First-principles data

Formula, Space group, Case, Functional, "Nearest-neighbour Fe–B distance, charge state +2 [Å]", "Nearest-neighbour Fe–B distance, charge state +1 [Å]", "Nearest-neighbour Fe–B distance, charge state 0 [Å]", "Nearest-neighbour Fe–B distance, charge state -1 [Å]", "Nearest-neighbour Fe–B distance, charge state -2 [Å]"
B4C, Cm, Fe_i defect, HSE06, 2.02, 2.01, 1.92, 1.89, 1.92